DFT results

r²SCAN predicts that BaRh$_{2}$Sn$_{3}$ (No. 63) has an absorption cross section per unit volume of a small sphere in water from 400 to 700 nm of 18 μm²/μm³ and an absorption cross section per unit volume of a small sphere in water from 700 to 1350 nm of 6.4 μm²/μm³. r²SCAN predicts that Ca3NiP4 (Immm) has an absorption cross section per unit volume of a small sphere in water from 400 to 700 nm of 9.8 μm²/μm³ and an absorption cross section per unit volume of a small sphere in water from 700 to 1350 nm of 2.6 μm²/μm³. r²SCAN gives La$_{2}$Zn$_{7}$Ge (No. 115) an absorption cross section per unit volume of a small sphere in water from 400 to 700 nm of 16 μm²/μm³ and an absorption cross section per unit volume of a small sphere in water from 700 to 1350 nm of 6.0 μm²/μm³. r²SCAN predicts that BaAg2Ge2 (I4/mmm) has an absorption cross section per unit volume of a small sphere in water from 400 to 700 nm of 19 μm²/μm³ and an absorption cross section per unit volume of a small sphere in water from 700 to 1350 nm of 11 μm²/μm³. r²SCAN gives Ti$_{4}$GaSnC$_{2}$ (No. 187) an absorption cross section per unit volume of a small sphere in water from 400 to 700 nm of 13 μm²/μm³ and an absorption cross section per unit volume of a small sphere in water from 700 to 1350 nm of 5.1 μm²/μm³. r²SCAN gives Rh$_{2}$AgSn (No. 225) an absorption cross section per unit volume of a small sphere in water from 400 to 700 nm of 19 μm²/μm³ and an absorption cross section per unit volume of a small sphere in water from 700 to 1350 nm of 5.2 μm²/μm³. r²SCAN gives Zr$_{2}$Pd$_{2}$Al (No. 15) an absorption cross section per unit volume of a small sphere in water from 400 to 700 nm of 18 μm²/μm³ and an absorption cross section per unit volume of a small sphere in water from 700 to 1350 nm of 4.7 μm²/μm³. r²SCAN predicts that BaCa$_{2}$YAu$_{4}$ (No. 166) has an absorption cross section per unit volume of a small sphere in water from 400 to 700 nm of 33 μm²/μm³ and an absorption cross section per unit volume of a small sphere in water from 700 to 1350 nm of 6.9 μm²/μm³. r²SCAN gives Cu$_{4}$Au$_{3}$Zn$_{2}$ (No. 2) an absorption cross section per unit volume of a small sphere in water from 400 to 700 nm of 28 μm²/μm³ and an absorption cross section per unit volume of a small sphere in water from 700 to 1350 nm of 1.1 μm²/μm³. r²SCAN predicts that MoPdAu (No. 107) has an absorption cross section per unit volume of a small sphere in water from 400 to 700 nm of 14 μm²/μm³ and an absorption cross section per unit volume of a small sphere in water from 700 to 1350 nm of 3.3 μm²/μm³. r2SCAN+rVV10 predicts that La$_{5}$ZnSe$_{4}$ (No. 139) has an absorption cross section per unit volume of a small sphere in water from 400 to 700 nm of 34 μm²/μm³ and an absorption cross section per unit volume of a small sphere in water from 700 to 1350 nm of 11 μm²/μm³. r2SCAN+rVV10 gives La$_{4}$AsPTe$_{2}$ (No. 10) an absorption cross section per unit volume of a small sphere in water from 400 to 700 nm of 7.6 μm²/μm³ and an absorption cross section per unit volume of a small sphere in water from 700 to 1350 nm of 17 μm²/μm³. r²SCAN predicts that CaLaPd$_{4}$Si$_{4}$ (No. 123) has an absorption cross section per unit volume of a small sphere in water from 400 to 700 nm of 30 μm²/μm³ and an absorption cross section per unit volume of a small sphere in water from 700 to 1350 nm of 5.2 μm²/μm³. r²SCAN gives Dy$_{2}$CoGa$_{8}$ (No. 123) an absorption cross section per unit volume of a small sphere in water from 400 to 700 nm of 11 μm²/μm³ and an absorption cross section per unit volume of a small sphere in water from 700 to 1350 nm of 3.9 μm²/μm³. r²SCAN predicts that BaCu$_{2}$As$_{4}$ (No. 70) has an absorption cross section per unit volume of a small sphere in water from 400 to 700 nm of 13 μm²/μm³ and an absorption cross section per unit volume of a small sphere in water from 700 to 1350 nm of 4.7 μm²/μm³. r²SCAN gives NiAlSi (R-3m) an absorption cross section per unit volume of a small sphere in water from 400 to 700 nm of 16 μm²/μm³ and an absorption cross section per unit volume of a small sphere in water from 700 to 1350 nm of 7.2 μm²/μm³.